1. SF6 adsorbed on amorphous InGaZnO4 with 6.9 OH per nm², coverage 0.86 per nm², intact: r2SCAN+rVV10 (remark: one small patch, and a learned potential made the glass; the surface is metastable, as it has a lower form) d$_{min}$(F_ads···Ga_surf), nonbonded 2.88 angstrom, largest adsorption-induced change in S-F bond length -0.012 angstrom